First-principles data

r2SCAN+rVV10 predicts that MgTe2I6 (Fddd) has a volume of 43 Å3/atom.
r2SCAN+rVV10 gives AlSbSiO6 (P3) a heat of formation of -2.5 eV atom⁻¹.
DFT (r2SCAN) predicts that Y2Zr5O10N2 (P-1) has a bulk modulus B0 of 186 GPa.
r2SCAN+rVV10 gives YBe[BO3(OH)](OH) (P2_1/c) a bulk modulus B0 of 144 GPa.
DFT (r2SCAN) predicts that Cu2RuO5 (C2/c) has a total magnetic moment per atom of 0.0 μB/atom.
DFT (r2SCAN) predicts that MgBePN3 (Cc) has a bulk modulus B0 of 190 GPa.
DFT (r2SCAN) predicts that the (11-20) face of Th2Mn3Al (R-3m) has an E_surf of 1.5 J/m^2.
DFT (r2SCAN) gives YPt6In2 (R3m) a G-modulus of 42.5 GPa and a modulus of elasticity of 116 GPa.
DFT (r2SCAN) gives In2WN4 (R-3) (no spin) a volume of 17 Å3/atom.
r2SCAN+U predicts that NiPdF4 (Pmn21) has a computed electronic band gap of 1.5 eV.
r2SCANh gives beta-KSiH3 (remark: the crystal is unstable) a reaction energy for H2 evolution of 0.35 eV per molecule.
the RPA on a reaction (on r2SCAN's orbitals) gives Mg3Rh2H12 (R3) (reaction: emptying_H2) an average energy to remove all H2 in the random phase approximation of 0.37 eV per molecule.
DFT (r2SCAN) gives ScZrMn2Si2 (P21/c) a bulk modulus B0 of 111 GPa.
r2SCAN+rVV10 gives K2CaY2Te5 (R3m) a G-modulus of 20 GPa and a modulus of elasticity of 49 GPa.
optB86b-vdW gives Cu2GeSb2S6 (P1) (no spin) a computed direct gap Eg^dir of 0.58 eV.
DFT (r2SCAN) gives the (10-13) surface of ZrB2P2 (P-6m2) an E_surf of 1.1 J/m^2.